[r²SCAN+rVV10] fluorinated monoclinic ZrO2(-111), with 18.0 F per nm², ligand transfer F* + AlCl2(CH3) → Cl* + AlFCl(CH3), which hands Cl to a top Zr atom (originally bonded to 5 F and 3 O), 1.33 nm² cell (remark: not checked against measurements; the starting site has a lower form; the surface is metastable, as it has a lower form): ΔE_min of the bound states found relative to the separated reactants = -1.77 eV, ΔE_reaction, most strongly bound state found to noninteracting products = 1.93 eV
[r²SCAN with HSE06 band edges] Si2CN4 (silicon carbodiimide nitride) (Aea2), Ta(C) center (remark: this method missed its lab check): upper limit of the stable charge-state range = 2 e